DFT results

With r²SCAN+U, we obtain for Co2LiO4 [No. 74] (element: Li) an avg. E_bind of Li in the lattice of 5.12 eV per atom, an average potential vs. Li metal for complete Li removal of 5.12 V, a ΔV/V0 on Li insertion (V0 = volume of the Li-free host) of 3.1 %, an energy above competing phases after complete Li removal of 242 meV/atom and a V_avg for complete Li removal of 5.12 V.

With r²SCAN+U, we obtain for F12Li5Mn3 [No. 1] (element: Li) an avg. E_bind of Li in the lattice of 5.15 eV per atom, an average potential vs. Li metal for complete Li removal of 5.15 V, a ΔV/V0 on Li insertion (V0 = volume of the Li-free host) of 17.3 %, an energy above competing phases after complete Li removal of 112 meV/atom and a theoretical specific energy as a cathode material for lithium batteries of 1615 Wh/kg.